Calculated properties

crystal; space group; system; method; remark; result
silicon (Si); -; rhodium interstitial (Rh_i), charge +1, spin 1, about Td symmetry, nucleus: Si with 4 Si at 2.35 Å, 5.93 Å from the atom with the most spin, mean of 12 alike; DD-PBE0 on HSE06 geometries; -; spin density integrated over the atom's Voronoi cell 0.005 electrons
3C-silicon carbide; F-43m, No. 216; vacancy–antimony defect pair (Vac_Si–Sb_Si), in the lowest-lying minimum on its diffusion path; HSE; not checked against measurements; "relaxation volume in charge state +1 with the Fermi level at the valence band maximum -2.0 Å3; trace of the relaxation volume tensor for q = +1, EF at the CBM -2.4 Å3"
monoclinic HfO2(-111) after fluorination to a coverage of 18.3 F/nm²; -; one impact of a neutral 25 eV Kr atom, normal incidence at 0 K, aimed 0.1 Å off the highest Hf, the path missing an F 1.8 Å above the top by 0.54 Å and a top-level Hf by 0.10 Å, z measured downward from the host's highest atom, negative above it; r2SCAN molecular dynamics; one trajectory, not a mean; "E_kin of the projectile at 91.4 fs 1.33 eV; E_kin of the projectile at 125.5 fs 1.58 eV; E_kin of the projectile at 156.8 fs 2.16 eV; E_kin of the projectile at 210.2 fs 2.25 eV; E_kin of the projectile at 237.2 fs 2.24 eV"
Al2SiO5 with an amorphous structure; -; reaction Al-O + H2 → Al-H + H-O of one molecule with one Al-O bond, reaction at one typical 1.87 Å bond, where the attacked Al has 5 O ligands and the departing O binds 4 Al at 84°, 123° and 138° to that bond; r2SCAN+rVV10; "not checked against measurements; a learned potential made the glass; the search is unsure in glasses with a metal"; encounter complex energy relative to the infinitely separated molecule and glass 0.23 eV
Si0.5Ge0.5(100)-(2×1) with one H on each dimer atom, then H replaced by Cl at 4.9 per nm²; -; recoil ejection of SiCl from the surface, 1.22 nm² cell, 0 K, initial velocity along the outward normal given to the whole SiCl unit, which is anchored by 3 Si-Ge bonds and whose Si sits 2.03 Å below the top atom; r2SCAN molecular dynamics; "not checked against measurements; a weaker kick sends it skimming sideways, and might free it in the end; the threshold for a recoil of one of its atoms alone could be quite different"; "recoil energy threshold 7.66 eV; ratio of the threshold recoil energy Tth to the fixed-atom removal energy E_rem 1.32"
gallium(III) arsenide (GaAs); -; iridium-for-gallium substitution (Ir_Ga), with 1 × 10²⁰ cm⁻³ of charge-neutral defects; PBEsol (partly with r2SCAN force constants) + T-matrix and Boltzmann transport; "the same calculation in r2SCAN missed its lab check; rough, as its electronic state depends on the k-points; the force constants are rough; sensitive to a small gap between the defect's levels"; "average defect scattering rate of 0.5 THz phonons from the force-constant difference alone 0.74 ns⁻¹; average defect scattering rate of 1 THz phonons from the force-constant difference alone 150 ns⁻¹; average defect scattering rate of 1.5 THz phonons from the force-constant difference alone 75 ns⁻¹; average defect scattering rate of 2 THz phonons from the force-constant difference alone 60 ns⁻¹; average defect scattering rate of 3 THz phonons from the force-constant difference alone 64 ns⁻¹; average defect scattering rate of 4 THz phonons from the force-constant difference alone 11 ns⁻¹"
V(N(CH3)2)4(g) + CH3(g) → V(CH3NCH2)(N(CH3)2)3(g) + CH4(g); -; -; ωB97X-D3(BJ); -; "d(C–H) of the new bond in the second product 1.10 Å; MBO of the newly formed C–H bond in product 2 1.00; q(C) (Hirshfeld, second product) -0.17 e"
monoclinic zirconium dioxide; -; hydrogen–yttrium defect pair (H_i–Y_Zr), charge +1, spin 1/2, about C1 symmetry, nucleus: Zr with 7 O at 2.08 to 2.19 Å, 2.08 Å from the atom with the most spin; HSE; a lower, rearranged state exists; "e²qQ/h (⁹¹Zr) -32.7 MHz; quadrupole asymmetry parameter 0.56; spin density integrated over the atom's Voronoi cell -0.022 electrons; s-projected spin magnetization within the atom's PAW sphere -0.003 electrons; local p-channel spin population (PAW-sphere projection) -0.001 electrons; integrated d spin density inside the atomic PAW sphere -0.016 electrons"
AlN(0001) surface with spectator H adatoms away from the reaction site; -; reaction AlCH3(g) + NH2* → NH(AlH(CH3))* (insertion in a surface bond) at a surface Al atom, 75% H coverage of the top-layer atoms, H bonded to a neighbouring Al, lateral cell area 1.00 nm²; HSE06-D3(BJ)//r2SCAN+rVV10; "not checked against measurements; the surface rearranged as it relaxed"; reaction energy from separated reactants to product -3.60 eV
the reaction CH3CH(CH3)OH* → CH3CH(CH3)O* + H* on Rh(111) precovered with 3.0 PF3 per nm²; -; 1.01 nm² cell; harmonic transition-state theory on RPBE//rev-vdW-DF2; "any barrier to entering the layer is left out; may be too fast, as any rise to the separated fragments isn't counted"; log10 of the reactive sticking coefficient at 300 °C, neglecting site blocking by the layer -12.5
AsH3 on fluorinated TiO2(101) (anatase) carrying 5.2 terminal F and 5.2 bridging F per square nanometre; -; non-dissociative adsorption, θ = 0.86 nm⁻²; ωB97M-V//r2SCAN+rVV10; not checked against measurements; E_slab+ads − E_slab − E_ads,free -0.23 eV
zirconium disilicide (ZrSi2); Cmcm, No. 63; rhodium-for-zirconium substitution (Rh_Zr), element-rich limits at μi = μi(pure element) or where a vacancy formation energy reaches zero, other compounds neglected; r²SCAN; not checked against measurements; "solution energy of Rh under Zr-rich conditions, relative to bulk Rh 1.66 eV; solution energy of Rh under Si-rich conditions, relative to bulk Rh 0.08 eV"
hcp Hf (21-31) twin boundary; -; -; LAK + Landauer transport; "the same calculation in r2SCAN missed its lab check; may depend on the cell's size"; "ASR (area-specific resistance) 3.36 fΩ m²; average reflection probability R 63.1 %; area-normalised Landauer conductance, G/A 0.1879 ×10¹⁵ S/m²"
(101)-oriented alpha-cristobalite SiO2 with 4.9 Q3 Si-OH surface sites per nm²; -; "band of the Hf-O stretch of OH bonded to Hf (mixed with the bend of OH bonded to Hf; the lower in wavenumber of 2 such; 2 modes per cell) at the reacting site before the step Hf-O-H* + ZrCl4 → Hf-O-ZrCl3* + HCl (earlier: HfCl4 binds at O-H and loses Cl as HCl, then H2O replaces the grafted group's Cl with OH, releasing HCl (three times)), 1.6 nm² surface cell"; GGA-PBEsol; not checked against measurements; out-of-plane IR intensity per cell 2.2 km/mol
zirconium monocarbide (ZrC); Fm-3m, No. 225; niobium-for-zirconium substitution (Nb_Zr), element-rich limits at μi = μi(pure element) or where a vacancy formation energy reaches zero, other compounds neglected; optB86b-vdW on r2SCAN geometries; not checked against measurements; "solution energy of Nb under Zr-rich conditions, relative to bulk Nb -0.32 eV; solution energy of Nb under C-rich conditions, relative to bulk Nb -1.51 eV"
amorphous HfO2 between Ti3AlC(001) electrodes; -; "O on C's site (2.0 Å into the electrode from the electrode's outer plane; nearest its centre are O at 0.0 Å, Ti at 2.1 Å and Ti at 2.1 Å) in a stack"; PBEsol on r2SCAN geometries; "atoms' shifts narrowly missed their lab check; one small model of the interface; the stack's own moments are left out"; defect-induced initial-state C 1s CLS of a single atom at 4.1 Å from the centre of the defect 0.02 eV
elementary step Hf(NH)Cl* + H* → Hf(NH)* + HCl* on Hf/N-terminated HfN(100); -; -; optB88-vdW//rev-vdW-DF2; "the same calculation in rev-vdW-DF2 missed its lab check; freeing the products takes more than this barrier; the path's real top is probably higher; only an estimate, as no saddle converged; a reactant or product has no intact minimum"; activation energy relative to the separately adsorbed reactants 3.14 eV
Si₂Ge≡Si• centre near the interface of SiO2 on Si0.5Ge0.5(001) pseudomorphically strained to Si; -; 0.8 Å into the Si0.5Ge0.5 from interface 2, total charge 0, reaction: Si-H + HF → Si-F + H2; HSE; "one path at one site in one model; not checked against measurements"; energy of the transition state relative to the final state 1.74 eV
rutile SnO2; P42/mnm; Co on Sn's site, charge +1, spin 1, about C2v symmetry; PBEsol on HSE06 geometries; "the ground state is unsure; another electronic state than HSE06's; not a gapped ground state in this method"; "total cobalt spin population 1.02 electrons; total oxygen spin population 1.00 electrons; total tin spin population -0.02 electrons"
the aqueous cleavage of the Si-C bond of SiF3-CH=CH2 (a cluster model of a low-k film, as made or after a plasma) by acid hydrolysis with H3O⁺; -; 3 further explicit waters, etchant at 1 mol/L, associative path; DLPNO-CCSD(T)/CBS//B3LYP-D4 plus ωB97M-V/SMD solvation; "this method missed its lab check; the change with temperature is unreliable; probably too high, as the hydronium must stay beside the bond"; "log10 of the reaction rate per bond in 1/s from the Eyring equation at 80 °C with 1 M etchant -13.3; log10 of the reaction rate per bond in 1/s from the Eyring equation at 160 °C with 1 M etchant -10.5"
gaseous CFBr2; -; name: dibromofluoromethyl radical; binary-encounter-Bethe (BEB) theory on G0W0 levels//ωB97X-D3(BJ); not checked against measurements; "⟨σ_ion v⟩ for Maxwellian electrons at kT_e = 2 eV 2.8e-16 m³/s; ⟨σ_ion v⟩ for Maxwellian electrons at kT_e = 3 eV 2.3e-15 m³/s; ⟨σ_ion v⟩ for Maxwellian electrons at kT_e = 5 eV 1.5e-14 m³/s; ⟨σ_ion v⟩ for Maxwellian electrons at kT_e = 10 eV 7.7e-14 m³/s"
gallium(III) nitride (GaN); -; indium–iron defect pair (In_Ga–Fe_Ga), charge +1, spin 2, about Cs symmetry, nucleus: In with 4 N at 2.09 to 2.16 Å, part of the defect, 3.2 Å from the atom with the most spin; HSE; the isotropic part lacks core polarization; "¹¹⁵In hyperfine A-tensor eigenvalue with the smallest absolute value 32.3 MHz; principal ¹¹⁵In hyperfine coupling constant of intermediate magnitude 33.2 MHz; largest-magnitude principal value of the ¹¹⁵In hyperfine tensor 34.0 MHz"
gaseous Se(SiMe3)Cl; -; name: chloro(trimethylsilyl)selenium; G0W0@ωB97X-D3(BJ)//ωB97X-D3(BJ); -; "binding energy of occupied level 1, counted from the highest, with levels of like energy grouped 8.8 eV; binding energy of occupied level 2, counted from the highest, with levels of like energy grouped 10.1 eV; binding energy of occupied level 3, counted from the highest, with levels of like energy grouped 11.4 eV; binding energy of occupied level 4, counted from the highest, with levels of like energy grouped 12.3 eV; binding energy of occupied level 5, counted from the highest, with levels of like energy grouped 13.2 eV; binding energy of occupied level 6, counted from the highest, with levels of like energy grouped 13.9 eV"
reaction Mo(N(CH3)2)4* → Mo(N(CH3)2)3* + N(CH3)2* on Mo(321) precovered with 5.4 CH3 per nm²; -; supercell area of 1.67 nm²; RPBE//rev-vdW-DF2; "the layer rearranges into a higher form than its reference, and a lower one may exist; the search may have missed a lower arrangement of the layer"; apparent activation barrier, referenced to the gas-phase reactant 2.29 eV